Computed values

## KRb3Cd2Cl4Br4 (space group No. 38)
DFT-r2SCAN results
ΔHf: -1.8 eV/atom

## BaSr2CaMg4Co4Ga8 (space group No. 139)
DFT-PBEsol results
ΔHf: -0.3 eV/atom

## TaNb2CrN2 (space group No. 129)
DFT-HSE06 results
remark: doubtful: it includes the strain energy of another functional's geometry
ΔHf: -0.7 eV/atom

## Zr3TiN4H4 (space group I4mm)
MS0 results
remark: doubtful: it includes the strain energy of another functional's geometry
ΔHf: -1.0 eV/atom

## Cd2Zn3SeSTe3 (space group No. 8)
DFT-r2SCAN results
ΔHf: -0.6 eV/atom

## Hf2ZrTiPd4Ge8 (space group No. 107)
vdW-DF2 results
remark: doubtful: it includes the strain energy of another functional's geometry
ΔHf: -0.2 eV/atom

## HfCu2In (space group No. 225)
WC results
remark: doubtful: it includes the strain energy of another functional's geometry
ΔHf: -0.2 eV/atom

## Al4PAsSb2 (space group Amm2)
DFT-PBEsol results
ΔHf: -0.3 eV/atom